Simulation summary

famatinite-type Ga₃InN₄ by DD-r2SCANH with spin-orbit coupling => excess of the least direct gap over the band gap by DD-r2SCANH 0.00 eV
zircon-type YAsO₄ by DD-r2SCANH with spin-orbit coupling => excess of the least direct gap over the band gap by DD-r2SCANH 0.00 eV
Cs2SiTe3 [C2/m] by DD-r2SCANH with spin-orbit coupling => excess of the least direct gap over the band gap by DD-r2SCANH 0.06 eV
Na2BiAsS4 [P1] by DD-r2SCANH with spin-orbit coupling => excess of the least direct gap over the band gap by DD-r2SCANH 0.04 eV
AgScP2S6 [P-31c] by DD-r2SCANH with spin-orbit coupling => excess of the least direct gap over the band gap by DD-r2SCANH 0.03 eV
Al₃SiP₂ON₇ [Pm] by DD-r2SCANH => excess of the least direct gap over the band gap by DD-r2SCANH 0.02 eV
WSrSiN₄ [P1] by DD-r2SCANH with spin-orbit coupling => excess of the least direct gap over the band gap by DD-r2SCANH 0.06 eV
Bi₂O₂ICl [P4mm] by DD-r2SCANH with spin-orbit coupling => excess of the least direct gap over the band gap by DD-r2SCANH 0.28 eV
Ga₂CdSiP₄ [P-42m] by DD-r2SCANH with spin-orbit coupling => excess of the least direct gap over the band gap by DD-r2SCANH 0.03 eV
BeZn₂O₃ [Imm2] by DD-r2SCANH with spin-orbit coupling => excess of the least direct gap over the band gap by DD-r2SCANH 0.00 eV
delafossite CuTaN2 [R-3m] by DD-r2SCANH with spin-orbit coupling => excess of the least direct gap over the band gap by DD-r2SCANH 0.26 eV
SiO₄Se [Pnma] by DD-r2SCANH with spin-orbit coupling => excess of the least direct gap over the band gap by DD-r2SCANH 0.04 eV
Zn2SiS2 [Imm2] by DD-r2SCANH with spin-orbit coupling => excess of the least direct gap over the band gap by DD-r2SCANH 0.17 eV
AlInP₂ [I-42d] by DD-r2SCANH with spin-orbit coupling => excess of the least direct gap over the band gap by DD-r2SCANH 0.00 eV
GaAlTe2 [R3m] by DD-r2SCANH with spin-orbit coupling => excess of the least direct gap over the band gap by DD-r2SCANH 0.60 eV
AlCoZnO₄ [Imma] by DD-r2SCANH with spin-orbit coupling => excess of the least direct gap over the band gap by DD-r2SCANH 0.02 eV
delta-LaB₃O₆ by DD-r2SCANH with spin-orbit coupling => excess of the least direct gap over the band gap by DD-r2SCANH 0.00 eV
CaV2O6 [P-3] by DD-r2SCANH => excess of the least direct gap over the band gap by DD-r2SCANH 0.09 eV
Ga₄LiAs₃Te₂ [I-4m2] by DD-r2SCANH with spin-orbit coupling => excess of the least direct gap over the band gap by DD-r2SCANH 0.00 eV
ZnB2O4 [I-4] by DD-r2SCANH with spin-orbit coupling => excess of the least direct gap over the band gap by DD-r2SCANH 0.35 eV
Li₂O [Pn-3m] by DD-r2SCANH => excess of the least direct gap over the band gap by DD-r2SCANH 0.53 eV
AlGaSe₃ [R3m] by DD-r2SCANH with spin-orbit coupling => excess of the least direct gap over the band gap by DD-r2SCANH 0.02 eV
NaK₂SbSeS₃ [Cm] by DD-r2SCANH with spin-orbit coupling => excess of the least direct gap over the band gap by DD-r2SCANH 0.00 eV
2H ε-GaSe by DD-r2SCANH with spin-orbit coupling => excess of the least direct gap over the band gap by DD-r2SCANH 0.00 eV
Mo₂V₂LiNaO₁₂ [P1] by DD-r2SCANH with spin-orbit coupling => excess of the least direct gap over the band gap by DD-r2SCANH 0.00 eV
Na₂SbAsSeS₃ [P1] by DD-r2SCANH with spin-orbit coupling => excess of the least direct gap over the band gap by DD-r2SCANH 0.00 eV
Ti₃Sc₄O₁₂ [R3m] by DD-r2SCANH => excess of the least direct gap over the band gap by DD-r2SCANH 0.09 eV
HfBa₂S₄ [I4/mmm] by DD-r2SCANH with spin-orbit coupling => excess of the least direct gap over the band gap by DD-r2SCANH 0.07 eV
ZnGaPS [R3m] by DD-r2SCANH with spin-orbit coupling => excess of the least direct gap over the band gap by DD-r2SCANH 0.13 eV
NiAs-type MgSe by DD-r2SCANH with spin-orbit coupling => excess of the least direct gap over the band gap by DD-r2SCANH 0.14 eV
ZnLiSiB₆ [Cmce] by DD-r2SCANH with spin-orbit coupling => excess of the least direct gap over the band gap by DD-r2SCANH 0.14 eV
Hg2SnSiP4 [I-4] by DD-r2SCANH with spin-orbit coupling => excess of the least direct gap over the band gap by DD-r2SCANH 0.00 eV